DFT results

formula & symmetry & system & functional & net magnetic moment μ [Bohr magnetons per atom] \\
\hline
vanadium tin platinum sulfide (VSn₂Pt₂S₁₀) & P3̄m1, #164 & - & r²SCAN+D3(BJ) & 0.07 \\
intermetallic Co₂IrNi₃Ga₂ & P4̄m2, #115 & (001) plane strained biaxially by +1.5% & AM05 & 0.54 \\